Computed values

(010)-oriented TlVO3 surface in Pbcm, No. 57, 16.4 Å thick by AM05 → valence band maximum below the vacuum level 6.69 eV
(110)-oriented alpha-SnS surface, 5.7 Å thick by MS2 → valence band maximum below the vacuum level 5.33 eV [experiment: SnS (Pnma): ionisation energy 4.71 eV (single crystal, 300 K, XPS)]
(001)-oriented t-LaNbO4 surface, 5.9 Å thick by TPSS → valence band maximum below the vacuum level 6.81 eV
Li4SiGeO6 in Cm, (010) surface, 14.2 Å film by HSE06@PBE → valence band maximum below the vacuum level 7.35 eV